Simulation summary

At the DFT-r2SCAN level, Nb2MnFe2Al (Cmcm, no. 63) shows an enthalpy of formation of -0.19 eV atom⁻¹. According to DFT-HSE06, HfTiSi2O8 (Immm, no. 71) has an enthalpy of formation of -2.94 eV atom⁻¹. According to DFT (LDA), Hg2Zn5Te7 (Cm, no. 8) (remark: doubtful: it includes the strain energy of another functional's geometry) has an enthalpy of formation of -0.30 eV atom⁻¹. At the PET-OMat-S (machine-learned potential) level, Nb2Co2Cu (P4/mbm, no. 127) shows an enthalpy of formation of -0.04 eV atom⁻¹. At the rev-vdW-DF2 level, Ti2FePt (P4/mmm) (remark: doubtful: it includes the strain energy of another functional's geometry) shows an enthalpy of formation of -0.65 eV atom⁻¹. At the PET-OMAD-S+D3(BJ) (machine-learned potential) level, a sheet of Bi3SbS2Te4 (Pm) (1 layer) shows an enthalpy of formation of -0.14 eV atom⁻¹. According to DFT-PBEsol, URuSn (P-62m, no. 189) has an enthalpy of formation of -0.18 eV atom⁻¹. At the PET-MAD-S 1.6+D3(BJ) (machine-learned potential) level, SrCaIn2Al2Te5Se3 (P1, no. 1) shows an enthalpy of formation of -1.06 eV atom⁻¹. At the DFT-r2SCAN level, Hf2WTiO8 (Imm2, no. 44) shows an enthalpy of formation of -3.15 eV atom⁻¹. According to DFT (LDA), Ti4N4SO (Cm, no. 8) (remark: doubtful: it includes the strain energy of another functional's geometry) has an enthalpy of formation of -1.78 eV atom⁻¹. According to DFT-HSE06, HHgOF (Pmn21, no. 31) (remark: doubtful: it includes the strain energy of another functional's geometry) has an enthalpy of formation of -1.04 eV atom⁻¹. According to PET-MAD-S 1.6 (machine-learned potential), ZrPd2In (P4/mmm, no. 123) has an enthalpy of formation of -0.67 eV atom⁻¹.